Crystal; Space group; Theory; V/N [A^3/atom]
intermetallic CoPt2Cu4; Immm, no. 71; PET-OMat-S (machine-learned potential); 13.0
HfZrPd2Cu2In2; P-4m2, no. 115; r²SCAN; 17.0
intermetallic TaMn4Al3; P4/mmm, no. 123; r²SCAN+rVV10; 14.3
Ag5Al2; R-3m; EAM (force field); 16.8